Calculated properties

With LAK, we obtain for SrPbHf2O6 (No. 25) (remark: doubtful) an average electron effective mass of 0.97 mₑ.
Calculations on a sheet of YInTe2Cl2 with GLLB-SC yield an average electron effective mass of 0.88 mₑ.
Calculations on bismuth sodium titanate (NaBiTi2O6) (No. 99) ((001) in-plane biaxial strain of +1.5%, no out-of-plane cell relaxation) with DFT-LDA (remark: doubtful) yield an average electron effective mass of 0.82 mₑ.
Calculations on RbNiP3O9 (No. 146) with GGA-PBE (remark: doubtful) yield an average electron effective mass of 5.18 mₑ.
Calculations on ordered Mg0.2Zn0.8S (No. 160) ((0001) biaxial strain, ε = +3%) with PBE+D3 yield an average electron effective mass of 0.19 mₑ.
Calculations on CsHgAs3O6 (No. 146) ((0001) biaxial strain, ε = +1%) with TPSS yield an average electron effective mass of 1.09 mₑ.
Calculations on tetragonal Sr2ZnMoO6 with GGA-PBEsol yield an average electron effective mass of 1.69 mₑ.
Calculations on ordered Sn0.2Si0.8C (No. 119) ((100) in-plane biaxial strain of +1.5%, no out-of-plane cell relaxation) with GGA-PBE yield an average electron effective mass of 0.30 mₑ.
Calculations on γ-Si3N4 (Fd-3m) (-1.5% biaxial strain in the (001) plane) with GGA-PBEsol yield an average electron effective mass of 0.38 mₑ. In the lab, Si3N4 (amorphous) shows an electron mass of 0.5 m_e (film, approximate value).
With vdW-DF-cx, we obtain for Ta3VO10 (No. 6) (remark: doubtful) an average electron effective mass of 2.63 mₑ.
With GGA-PBE, we obtain for silver plumbite (Ag2PbO2) (No. 15) ((001) in-plane biaxial strain of +3%, no out-of-plane cell relaxation) an average electron effective mass of 0.73 mₑ.
Calculations on Sr2ZrTiO6 (No. 38) with WC yield an average electron effective mass of 0.57 mₑ.
Calculations on PbBi2HfO6 (No. 25) with r²SCAN yield an average electron effective mass of 0.57 mₑ.
Calculations on Ga2BAl3N6 (No. 157) ((0001) biaxial strain, ε = -1%) with DFT-LDA yield an average electron effective mass of 0.32 mₑ.
With AM05, we obtain for TiSiC2 (No. 156) (remark: doubtful) an average electron effective mass of 0.91 mₑ.
With r²SCAN, we obtain for Ga5InN6 (No. 10) an average electron effective mass of 0.22 mₑ.
With MS2, we obtain for LuPb2TaO6 (No. 146) an average electron effective mass of 1.01 mₑ.
Calculations on InGaAlP3 (No. 44) with r²SCAN (remark: doubtful) yield an average electron effective mass of 0.37 mₑ.
With r²SCAN, we obtain for LaLuSc2O6 (P-3m1) (-0.5% biaxial strain in the (0001) plane) an average electron effective mass of 0.93 mₑ.
Calculations on TiMnO4 (Pmn21) with GGA-PBEsol (remark: not the ground state; doubtful) yield an average electron effective mass of 3.56 mₑ.
Calculations on zirconium dioxide (ZrO2) (No. 137) ([110], [001] shear strain component = +2.25%) with GGA-PBEsol yield an average electron effective mass of 0.77 mₑ.
Calculations on TaVO5 (No. 6) (external pressure of 1.5 GPa) with GGA-PBE (remark: doubtful) yield an average electron effective mass of 1.34 mₑ.
With revTPSS, we obtain for an atomically thin sheet of gallium telluride (GaTe) an average electron effective mass of 0.27 mₑ.
Calculations on CdBe2N2 (No. 164) (lattice parameters set to MgBe2N2 values) with DFT-LDA yield an average electron effective mass of 0.51 mₑ.
Calculations on AuLi5Cl6 (No. 146) with GGA-PBE yield an average electron effective mass of 0.60 mₑ.
With mBJ, we obtain for SnO2 (P42/nmc) an average electron effective mass of 0.23 mₑ. Experimentally, SnO2 (P42/mnm) has an electron mass of 0.3 m_e (density-of-states).
With revPBE, we obtain for BST50 (BaSrTi2O6) (No. 123) ((100) in-plane biaxial strain of +2.4%, no out-of-plane cell relaxation) an average electron effective mass of 0.64 mₑ.
Calculations on ScGaAl2O6 (R3) with GGA-PBE yield an average electron effective mass of 0.43 mₑ.
With GGA-PBE, we obtain for BaSrZr2O6 (No. 123) ((001) biaxial strain, ε = -4.5%) an average electron effective mass of 0.47 mₑ.
With GGA-PBEsol, we obtain for Cd2ZnF6 (Immm) (at 6 GPa) an average electron effective mass of 0.37 mₑ.
Calculations on YAlBN3 (No. 156) with GGA-PBEsol yield an average electron effective mass of 0.27 mₑ.
Calculations on Cs3KRb2Cl3Br3 (Cmm2) (+1.2% biaxial strain in the (010) plane) with r²SCAN yield an average electron effective mass of 0.35 mₑ.